{"formula": "hexagonal SnPt₃La₂", "sg": "P6₃/mmc, no. 194", "xc": "r²SCAN", "average net Bader charge per La atom [e]": 1.69, "average net Bader charge per Pt atom [e]": -1.08, "average net Bader charge per Sn atom [e]": -0.13}
{"formula": "tetragonal Ga₅Ni₂Ti", "sg": "I4/mmm, no. 139", "xc": "r²SCAN", "average net Bader charge per Ti atom [e]": 1.18, "average net Bader charge per Ni atom [e]": -0.36, "average net Bader charge per Ga atom [e]": -0.09}
{"formula": "WNi4Cu", "sg": "C2/m", "xc": "r²SCAN", "average net Bader charge per W atom [e]": 0.75, "average net Bader charge per Ni atom [e]": -0.18, "average net Bader charge per Cu atom [e]": -0.03}
{"formula": "triclinic TaCr₃Ag₂S₈", "sg": "P1, no. 1", "xc": "r²SCAN", "average net Bader charge per Ag atom [e]": 0.45, "average net Bader charge per Cr atom [e]": 1.40, "average net Bader charge per Ta atom [e]": 2.21, "average net Bader charge per S atom [e]": -0.91}
{"formula": "monoclinic PtPdSb₄", "sg": "P2₁/c, no. 14", "xc": "r²SCAN", "average net Bader charge per Pd atom [e]": -0.53, "average net Bader charge per Pt atom [e]": -0.89, "average net Bader charge per Sb atom [e]": 0.35}
{"formula": "orthorhombic In₂CdNa", "sg": "Cmcm, no. 63", "xc": "r²SCAN", "average net Bader charge per Na atom [e]": 0.82, "average net Bader charge per Cd atom [e]": -0.38, "average net Bader charge per In atom [e]": -0.22}
{"formula": "rhombohedral Cu₃LiCs₂F₁₂", "sg": "R3̄m, no. 166", "xc": "r²SCAN", "average net Bader charge per Cs atom [e]": 0.95, "average net Bader charge per Li atom [e]": 0.92, "average net Bader charge per Cu atom [e]": 1.76, "average net Bader charge per F atom [e]": -0.68}
{"formula": "cubic AlCoSi", "sg": "F4̄3m, no. 216", "xc": "r²SCAN", "average net Bader charge per Co atom [e]": -1.88, "average net Bader charge per Al atom [e]": 2.07, "average net Bader charge per Si atom [e]": -0.19}
{"formula": "tetragonal SnAu₂Tm₂", "sg": "P4₂/mnm, no. 136", "xc": "r²SCAN", "average net Bader charge per Tm atom [e]": 1.69, "average net Bader charge per Au atom [e]": -1.48, "average net Bader charge per Sn atom [e]": -0.42}
{"formula": "La2AgInTe5", "sg": "Cmc21", "xc": "r2SCAN+rVV10", "average net Bader charge per Ag atom [e]": 0.20, "average net Bader charge per La atom [e]": 1.73, "average net Bader charge per In atom [e]": 0.82, "average net Bader charge per Te atom [e]": -0.90}
{"formula": "CdGa4P4S", "sg": "R3m", "xc": "r²SCAN", "average net Bader charge per Cd atom [e]": 0.81, "average net Bader charge per Ga atom [e]": 0.94, "average net Bader charge per P atom [e]": -0.90, "average net Bader charge per S atom [e]": -0.95}
{"formula": "monoclinic ordered NbTe₀.₅S₁.₅", "sg": "Pm, no. 6", "xc": "r2SCAN+rVV10", "average net Bader charge per Nb atom [e]": 1.59, "average net Bader charge per Te atom [e]": -0.42, "average net Bader charge per S atom [e]": -0.92}